Simulation summary

Within r²SCAN+rVV10, the etch step (*Ge)SiHCl2 + H2O(g) → *GeH + SiHCl2(OH)(g) (H2O breaking the last Si-Ge back bond) on (111)-oriented germanium in which every top surface atom carries one H atom (cell area 1.25 nm²) (remark: not checked against measurements) is found to have an energy change on adsorption of the intact reactant (negative if bound) of -0.20 eV, an E$_{rxn}$ (non-interacting products minus non-interacting reactants) of -0.61 eV, a reaction energy from separated reactants to adsorbed products of -0.84 eV and an energy required to desorb the volatile reaction product of 0.23 eV. Within RPBE//r²SCAN+rVV10, the etch step *AlCl + HF(g) → *AlCl-F + H (on 1 O) (HF splitting its H-F bond) on chlorinated (0001) surface of α-Al$_2$O$_3$ bearing 5.1 terminal chlorine atoms and 5.1 bridging OH groups per square nanometer (cell area 1.37 nm²) (remark: not checked against measurements) is found to have an energy change on adsorption of the intact reactant (negative if bound) of -0.01 eV, a reaction energy ΔE$_r$ (product relative to isolated reactants) of 0.21 eV and a ΔE$_{min}$ of the same dissociation, separated reactants → lowest product found, any bonding of -0.10 eV. Within rev-vdW-DF2//r²SCAN+rVV10, the etch step *Zr + *OH + HI(g) → *Zr-I + H2O(g) (HI turning OH into H2O) on m-ZrO$_2$(001) with a bridging OH density of 7.5 nm⁻² (cell area 1.07 nm²) (remark: not checked against measurements) is found to have an energy change on adsorption of the intact reactant (negative if bound) of -0.41 eV, an E$_{rxn}$ (non-interacting products minus non-interacting reactants) of 0.15 eV, a reaction energy from separated reactants to adsorbed products of -0.89 eV and an energy required to desorb the volatile reaction product of 1.04 eV. Within HSE06-D3(BJ)//r²SCAN+rVV10 with a CCSD(T) cluster correction, the etch step (*N)2(*NH)SiF + HF(g) → (*N)(*NH)SiF2 + *NH (HF breaking the Si-N back bond (to *N)) on (0001) surface of β-Si$_3$N$_4$ terminated by F (6.0 nm⁻²) and NH (6.0 nm⁻²) (cell area 1.50 nm²) (remark: not checked against measurements) is found to have an energy change on adsorption of the intact reactant (negative if bound) of -0.13 eV.